DFT results

According to scalar-relativistic CCSD(T), an isolated pair of neutral Li and W atoms (lowest electronic state found, head-on collision, by centre-of-mass energy) (remark: not checked against measurements) has a distance of closest approach at 300 eV of 0.532 angstrom, a distance of closest approach at 1000 eV of 0.3483 angstrom and a distance of closest approach at 3000 eV of 0.2189 angstrom.

At the scalar-relativistic CCSD(T) level, a pair of neutral As and Rh atoms in vacuum (lowest state identified, atoms colliding head-on, vs. initial relative kinetic energy) (remark: not checked against measurements) shows a distance of closest approach at 1 eV of 1.711 angstrom, a distance of closest approach at 3 eV of 1.651 angstrom, a distance of closest approach at 10 eV of 1.518 angstrom, a distance of closest approach at 30 eV of 1.338 angstrom, a distance of closest approach at 100 eV of 1.105 angstrom and a distance of closest approach at 300 eV of 0.872 angstrom.

At the scalar-relativistic LDA level, a pair of neutral Cd and Sn atoms in vacuum (lowest state identified, atoms colliding head-on, vs. initial relative kinetic energy) (remark: not checked against measurements) shows a distance of closest approach at 1 eV of 2.102 angstrom, a distance of closest approach at 3 eV of 1.966 angstrom, a distance of closest approach at 10 eV of 1.743 angstrom, a distance of closest approach at 30 eV of 1.502 angstrom, a distance of closest approach at 100 eV of 1.230 angstrom and a distance of closest approach at 300 eV of 0.977 angstrom.

At the scalar-relativistic r2SCAN level, an isolated pair of neutral Al and Ir atoms (lowest electronic state found, head-on collision, by centre-of-mass energy) (remark: not checked against measurements; lacks spin-orbit coupling, which matters here) shows a distance of closest approach at 1 eV of 1.689 angstrom, a distance of closest approach at 3 eV of 1.626 angstrom, a distance of closest approach at 10 eV of 1.479 angstrom, a distance of closest approach at 30 eV of 1.274 angstrom and a distance of closest approach at 100 eV of 1.024 angstrom.

According to scalar-relativistic r2SCAN, an isolated pair of neutral Mn and Co atoms (lowest electronic state found, head-on collision, by centre-of-mass energy) (remark: not checked against measurements; r2SCAN's free Co atom has a configuration that isn't the lowest in CCSD(T)) has a distance of closest approach at 1 eV of 1.638 angstrom, a distance of closest approach at 3 eV of 1.504 angstrom, a distance of closest approach at 10 eV of 1.318 angstrom, a distance of closest approach at 30 eV of 1.118 angstrom, a distance of closest approach at 100 eV of 0.903 angstrom and a distance of closest approach at 300 eV of 0.703 angstrom.

According to scalar-relativistic r2SCAN, an isolated pair of neutral Ti and Ni atoms (lowest electronic state found, head-on collision, by centre-of-mass energy) (remark: not checked against measurements) has a distance of closest approach at 300 eV of 0.699 angstrom, a distance of closest approach at 1000 eV of 0.512 angstrom and a distance of closest approach at 3000 eV of 0.3492 angstrom.

According to scalar-relativistic MP2, a pair of neutral Zr and Ru atoms in vacuum (lowest state identified, atoms colliding head-on, vs. initial relative kinetic energy) (remark: not checked against measurements; less sure, as one determinant describes the pair poorly; far from CCSD(T), as second order isn't enough) has a distance of closest approach at 1 eV of 1.535 angstrom, a distance of closest approach at 3 eV of 1.508 angstrom, a distance of closest approach at 10 eV of 1.433 angstrom and a distance of closest approach at 30 eV of 1.305 angstrom.

At the scalar-relativistic LDA level, a pair of neutral P and Tl atoms in vacuum (lowest state identified, atoms colliding head-on, vs. initial relative kinetic energy) (remark: not checked against measurements; lacks spin-orbit coupling, which matters here) shows a distance of closest approach at 1 eV of 1.830 angstrom, a distance of closest approach at 3 eV of 1.732 angstrom, a distance of closest approach at 10 eV of 1.557 angstrom, a distance of closest approach at 30 eV of 1.337 angstrom and a distance of closest approach at 100 eV of 1.068 angstrom.

At the scalar-relativistic MP2 level, a pair of neutral Y and Zr atoms in vacuum (lowest state identified, atoms colliding head-on, vs. initial relative kinetic energy) (remark: not checked against measurements) shows a distance of closest approach at 1 eV of 1.893 angstrom, a distance of closest approach at 3 eV of 1.813 angstrom, a distance of closest approach at 30 eV of 1.434 angstrom, a distance of closest approach at 100 eV of 1.162 angstrom, a distance of closest approach at 300 eV of 0.909 angstrom and a distance of closest approach at 1000 eV of 0.648 angstrom.

According to scalar-relativistic PBE0, an isolated pair of neutral Ge and Bi atoms (lowest electronic state found, head-on collision, by centre-of-mass energy) (remark: not checked against measurements) has a distance of closest approach at 300 eV of 0.940 angstrom, a distance of closest approach at 1000 eV of 0.697 angstrom and a distance of closest approach at 3000 eV of 0.510 angstrom.

According to scalar-relativistic r2SCAN, a pair of neutral O and La atoms in vacuum (lowest state identified, atoms colliding head-on, vs. initial relative kinetic energy) (remark: not checked against measurements; r2SCAN's free La atom has a configuration that isn't the lowest in CCSD(T)) has a distance of closest approach at 1 eV of 1.337 angstrom, a distance of closest approach at 3 eV of 1.307 angstrom, a distance of closest approach at 10 eV of 1.227 angstrom, a distance of closest approach at 30 eV of 1.099 angstrom and a distance of closest approach at 100 eV of 0.909 angstrom.

At the scalar-relativistic PBE0 level, a pair of neutral Se and Ir atoms in vacuum (lowest state identified, atoms colliding head-on, vs. initial relative kinetic energy) (remark: not checked against measurements; lacks spin-orbit coupling, which matters here) shows a distance of closest approach at 1 eV of 1.737 angstrom, a distance of closest approach at 3 eV of 1.682 angstrom, a distance of closest approach at 10 eV of 1.558 angstrom, a distance of closest approach at 30 eV of 1.384 angstrom and a distance of closest approach at 100 eV of 1.150 angstrom.

At the scalar-relativistic LDA level, a pair of neutral Ni and Nb atoms in vacuum (lowest state identified, atoms colliding head-on, vs. initial relative kinetic energy) (remark: not checked against measurements) shows a distance of closest approach at 1 eV of 1.555 angstrom, a distance of closest approach at 3 eV of 1.502 angstrom, a distance of closest approach at 10 eV of 1.384 angstrom, a distance of closest approach at 30 eV of 1.221 angstrom, a distance of closest approach at 100 eV of 1.003 angstrom and a distance of closest approach at 300 eV of 0.799 angstrom.

At the scalar-relativistic LDA level, a pair of neutral Br and I atoms in vacuum (lowest state identified, atoms colliding head-on, vs. initial relative kinetic energy) (remark: not checked against measurements) shows a distance of closest approach at 1000 eV of 0.683 angstrom and a distance of closest approach at 3000 eV of 0.4799 angstrom.

According to scalar-relativistic MP2, a pair of neutral Rh and Te atoms in vacuum (lowest state identified, atoms colliding head-on, vs. initial relative kinetic energy) (remark: not checked against measurements; far from CCSD(T), as second order isn't enough) has a distance of closest approach at 3 eV of 1.783 angstrom and a distance of closest approach at 10 eV of 1.650 angstrom.

At the scalar-relativistic ωB97M-V level, a pair of neutral Mn and Ag atoms in vacuum (lowest state identified, atoms colliding head-on, vs. initial relative kinetic energy) (remark: not checked against measurements) shows a distance of closest approach at 1000 eV of 0.604 angstrom and a distance of closest approach at 3000 eV of 0.4257 angstrom.